Simulation summary

compound; space group; system; method; result
W3MoSeS5Te2; Pm; -; r2SCAN+D3(BJ); "ρ 7.775 g cm⁻³; average distance from each atom to its closest neighbor 2.461 Å; a 5.641 Å; unit-cell edge length b 3.276 Å; lattice constant c 13.21 Å; angle β between the conventional lattice vectors a and c 92.23 deg"
ordered Hf0.8Zr0.2Se2; C2/m; -; r2SCAN+D3(BJ); formation enthalpy -1.57 eV atom⁻¹
TaMoSe4; -; chlorine atom occupying a selenium lattice site (Cl_Se) (next to 1 Mo and 2 Ta) in a sheet, substituted fraction x = 1/24; MACE-MPA-0 (machine-learned potential); substitution energy E_sub -0.38 eV
CdHgZnTe3(100) slab; Imm2; 4.5 Å thick film; PBEsol; surface energy σ 0.21 J m-2